First-principles data

[HISS + one-dimensional multiphonon theory with HSE06 coupling] diamond cubic Si, Al_Si-Au_Si complex, spin state with total moment 1 μB for defect charge +1 and 2 μB for defect charge 0 (remark: the spin is unsure; the carrier changes its orbital on the way; from an extrapolated curve; such values missed their lab check badly, and real capture can be far faster): direct multiphonon hole capture cross-section at room temperature, charge state 0 = 3.1e-14 cm²
[DD-r2SCAN + one-dimensional multiphonon theory with HSE06 coupling] polar orthorhombic HfO2 (space group Pca21), point defect Ti_Hf, spin state with total moment 2 μB for defect charge +2 and 1 μB for defect charge +1 (remark: the same atoms are lower as another defect; from an extrapolated curve; such values missed their lab check badly, and real capture can be far faster): direct multiphonon hole capture cross-section at room temperature, charge state +1 = 1.2e-16 cm²
[HSE06 + one-dimensional multiphonon theory] β-Si3N4 (space group P63/m), Ge_Si-Va_N complex, N site, CN = 3 (Si), d_avg = 1.74 Å, M = 0 μB (q = -1), 1 μB (q = -2), metastable at q = -1 (remark: from an extrapolated curve; such values missed their lab check badly, and real capture can be far faster): direct multiphonon electron capture cross-section at room temperature, charge state -1 = 1.2e-18 cm², direct multiphonon electron capture cross-section at 150 K, charge state -1 = 1.9e-19 cm², direct multiphonon electron capture cross-section at 450 K, charge state -1 = 2.7e-18 cm², direct multiphonon electron capture coefficient at room temperature for the defect in charge state -1 = 1.7e-11 cm³/s, activation energy of the electron capture cross-section near 300 K, charge state -1 = 0.06 eV
[DD-r2SCAN + one-dimensional multiphonon theory with HSE06 coupling] InGaZnO4 (space group P2/m), point defect Rh_Ga, cation-ordered cell, M = 1 μB at charge +1, M = 2 μB at charge 0 (remark: from an extrapolated curve; such values missed their lab check badly, and real capture can be far faster): direct multiphonon hole capture cross-section at room temperature, charge state 0 = 3.2e-18 cm²
[HISS + one-dimensional multiphonon theory with HSE06 coupling] wurtzite GaN (space group P63mc), Sn_Ga-Va_Ga complex, spin state with total moment 1 μB for defect charge -1 and 0 μB for defect charge -2 (remark: from an extrapolated curve; other routes probably dominate; such values missed their lab check badly, and real capture can be far faster): direct multiphonon hole capture cross-section at room temperature, charge state -2 = 3.1e-21 cm²
[DD-r2SCAN + one-dimensional multiphonon theory with HSE06 coupling] 3C-SiC, point defect Va_Si, spin state with total moment 2 μB for defect charge 0 and 3 μB for defect charge -1, metastable form of the defect at charge 0 (remark: may be a broken-symmetry spin state; other routes probably dominate; such values missed their lab check badly, and real capture can be far faster): direct multiphonon hole capture cross-section at room temperature, charge state -1 = 4.5e-22 cm²
[r2SCAN + one-dimensional multiphonon theory with HSE06 coupling] α-quartz SiO2, point defect Bi_Si, spin state with total moment 1 μB for defect charge 0 and 0 μB for defect charge -1 (remark: one vibration describes it poorly; other routes probably dominate; such values missed their lab check badly, and real capture can be far faster): direct multiphonon hole capture cross-section at room temperature, charge state -1 = 1.1e-18 cm²